Computed values

crystal, space group, case, method, remark, result, measured
Ir5Pd, No. 164, "Pt_{Pd}, 25% Pt", DFT-r2SCAN, -, "unit-cell parameter a 2.731 Å; lattice parameter c 13.37 Å; doped-site bond distance d_avg, averaged over the 12 nearest neighbours 2.746 Å; atomic volume change ΔΩ/Ω_0 0.075 %", -
ZnS, No. 156, -, DFT-HSE06, -, unit-cell parameter a 3.835 Å; lattice parameter c 25.09 Å, -
Ni3In, P63/mmc, "Rh substituting for In, 1 in 6", DFT-PBEsol, -, "unit-cell parameter a 5.207 Å; lattice parameter c 4.178 Å; doped-site bond distance d_avg, averaged over the 12 nearest neighbours 2.548 Å; atomic volume change ΔΩ/Ω_0 -1.887 %", -
ordered Mg0.25Zn0.75S, No. 25, "Se_{S} (next to 2 Mg and 2 Zn), 1 in 16", DFT-HSE06, -, "unit-cell parameter a 3.883 Å; unit cell dimension b 7.788 Å; lattice parameter c 5.498 Å; doped-site bond distance d_avg, averaged over the 4 nearest neighbours 2.482 Å; atomic volume change ΔΩ/Ω_0 0.874 %", -
Na4TcO5, No. 79, -, DFT-r2SCAN, -, unit-cell parameter a 7.059 Å; lattice parameter c 5.002 Å, -
Ta2O5, No. 65, "Mn_{Ta}, 1 in 12", DFT-r2SCAN, -, "unit-cell parameter a 3.829 Å; unit cell dimension b 12.94 Å; lattice parameter c 3.839 Å; doped-site bond distance d_avg, averaged over the 6 nearest neighbours 1.892 Å; atomic volume change ΔΩ/Ω_0 -1.445 %", -
CuAu-type NbIr, -, "W_{Nb}, 4.17% W", DFT-r2SCAN, -, "unit-cell parameter a 2.858 Å; lattice parameter c 3.869 Å; doped-site bond distance d_avg, averaged over the 12 nearest neighbours 2.781 Å; atomic volume change ΔΩ/Ω_0 -0.243 %", -
PbSnPo2, No. 166, -, DFT-r2SCAN, -, unit-cell parameter a 4.658 Å; lattice parameter c 22.86 Å; density 8.629 g/cc; average distance from each atom to its closest neighbor 3.280 Å; shortest interatomic contact 3.263 Å, -
Ti2Si3, No. 69, "vanadium incorporated on the Ti sublattice (11-fold site), 1 in 12", DFT-r2SCAN, -, "unit-cell parameter a 6.881 Å; unit cell dimension b 7.006 Å; lattice parameter c 12.06 Å; doped-site bond distance d_avg, averaged over the 11 nearest neighbours 2.753 Å; atomic volume change ΔΩ/Ω_0 -0.701 %", -
Ba2SiTe4, No. 11, "La_{Ba} (site 2 of 2), 1 in 8", DFT-r2SCAN, doubtful: the cell may not be fully relaxed, unit-cell parameter a 7.476 Å; lattice parameter c 9.705 Å, -
GaTe, No. 166, -, r2SCAN+D3(BJ), -, unit-cell parameter a 4.084 Å; lattice parameter c 25.30 Å; density 5.381 g/cc; average distance from each atom to its closest neighbor 2.541 Å; average distance between Ga and its 4 nearest neighbours 2.603 Å, "GaTe (monoclinic, C2/m): density = 5.44 g/cm³"
ordered Ga0.2Al0.8P0.4Sb0.6, No. 44, -, DFT-HSE06, -, unit-cell parameter a 4.152 Å; unit cell dimension b 4.155 Å; lattice parameter c 29.48 Å; density 3.950 g/cc; average distance from each atom to its closest neighbor 2.512 Å; average distance between Sb and its 4 nearest neighbours 2.623 Å, -